DFT results

conversion of adsorbed Rh(acac)3 into adsorbed Rh(CH₃C(O)CHC(CH₂)O)(acac)2 plus adsorbed H on Rh(211) covered beforehand with 1.1 acac per nm², 1.78 nm² cell, acac: acetylacetonate; RPBE//rev-vdW-DF2 (remark: the barrier may be too high, as the path starts above the reactants' lowest state; the reactant is unbound in this method, so this means little); activation barrier from the adsorbed reactant: 2.03 eV
the reaction CH3OH* → CH3O* + H* on Mo(110) precovered with 4.5 N(CH3)2 per nm², 1.12 nm² cell; RPBE//rev-vdW-DF2 (remark: the layer rearranges into a higher form than its reference, and a lower one may exist; the reactant is unbound in this method, so this means little); activation barrier from the adsorbed reactant: 0.84 eV
elementary step CH₂C(CH₂)NH₂* → CH₂C(CH₂)NH* + H* on the Al/Cu-terminated η2-CuAl(001) surface, with cell axes ordered b < c < a; rev-vdW-DF2 (remark: this method missed its lab check); activation barrier from the adsorbed reactant: 1.08 eV
reaction Ru(C6H6)(chd)* → Ru(chd)* + C6H6* on Ru(0001) precovered with 7.5 CO per nm², 1.59 nm² cell, chd: 1,3-cyclohexadiene; optB88-vdW//rev-vdW-DF2 (remark: the same calculation in rev-vdW-DF2 missed its lab check on clean surfaces' barriers; the path may rise further; only an estimate, as no saddle converged); activation barrier from the adsorbed reactant: 0.82 eV
reaction Ru(acac)2(CO)2* → Ru(acac)(CO)2* + acac* on Al-terminated RuAl(100) precovered with 22.3 Ru per nm², 1.61 nm² cell, acac: acetylacetonate; RPBE//rev-vdW-DF2 (remark: the program warned about an electronic state; the search may have missed a lower arrangement of the layer; DFT didn't follow the whole path); activation barrier from the adsorbed reactant: 0.53 eV; energy of the transition state relative to the gas-phase reactant: -1.18 eV
formation of cyclo[C(CH₂CH₃)CH₂CH₂CHCH]* and H* from cyclo[C(CH₂CH₃)CH₂CH₂CH₂CH]* on the Ir(100) facet; rev-vdW-DF2 (remark: this method missed its lab check); activation barrier from the adsorbed reactant: 0.37 eV; energy of the transition state relative to the gas-phase reactant: -1.45 eV
reaction AlF* → Al* + F* on Al-terminated D023-ZrAl3(110); optB88-vdW//rev-vdW-DF2 (remark: the same calculation in rev-vdW-DF2 missed its lab check); activation barrier from the adsorbed reactant: 0.24 eV; energy of the transition state relative to the gas-phase reactant: -1.31 eV
the reaction OOH* → O2* + H* on Pt(111); r2SCAN+rVV10//rev-vdW-DF2 (remark: the same calculation in rev-vdW-DF2 missed its lab check); activation barrier from the adsorbed reactant: 0.57 eV
reaction Cu(Me-amd)* → Cu* + Me-amd* on Al-terminated θ-CuAl2(001) precovered with 6.2 C2H5 per nm², 1.46 nm² cell, Me-amd: N,N'-dimethylacetamidinate; rev-vdW-DF2 (remark: this method missed its lab check on clean surfaces' barriers; the surface itself rearranges; the layer rearranges into a higher form than its reference, and a lower one may exist; the layer has a lower arrangement that the search missed; the barrier may be far too high, as the path may not begin at the reactant's lowest pose; the saddle has no imaginary mode on a rigid slab); activation barrier from the adsorbed reactant: 0.38 eV
dissociation of adsorbed CH₃N(CH₃)CH₂CH₂NCH₃ into CH₃N(CH₃)CH₂CH₂NCH₂* and H* on Al-terminated NiAl(100); r2SCAN+rVV10//rev-vdW-DF2 (remark: the same calculation in rev-vdW-DF2 missed its lab check; the barrier may be too low, as DFT didn't follow the whole path); activation barrier from the adsorbed reactant: 1.03 eV
dissociation of adsorbed MoI₂ into adsorbed MoI and I on Mo/Si-terminated tetragonal MoSi₂(110); r2SCAN+rVV10//rev-vdW-DF2 (remark: the same calculation in rev-vdW-DF2 missed its lab check; the saddle has no imaginary mode on a rigid slab); activation barrier from the adsorbed reactant: 0.94 eV
bond-breaking step that turns adsorbed Hf(NH₃)F into adsorbed Hf(NH₂)F plus hydrogen adatom on Hf/N-terminated HfN(100); r2SCAN+rVV10//rev-vdW-DF2 (remark: the same calculation in rev-vdW-DF2 missed its lab check; the barrier may be too low, as DFT didn't follow the whole path); activation barrier from the adsorbed reactant: 0.14 eV